Computed values

Ag2ZrCl6(0001) [R-3] (11.7 Å film) was studied in HSE06, where its calculated Eg equals 4.0 eV.

Within PBEsol, La3Cu2Zn(110) [P4/mmm] (5.1 Å film) is found to have a specific surface energy of 0.9 J m⁻².

TaNb2Ge6 [C222] was studied in OFR2, where its atomic volume equals 16 Å3/atom.

The (110) surface of MgScIrNi [F-43m] (4.4 Å film) was studied in vdW-DF3-opt2, where its work function equals 3.8 eV.